DFT results

| Crystal | Symmetry | System | Theory | Result |
|---|---|---|---|---|
| TaIrZn2 | I-4m2, tetragonal | (100) face, film 10.4 angstroms in thickness | HSEsol | calculated band gap 0.00 eV |
| Zr3RhN | - | (110) film, about 9 Å thick (on the ordered crystal's own axes), with Hf for the outermost Zr | r²SCAN | work function φ 3.43 eV |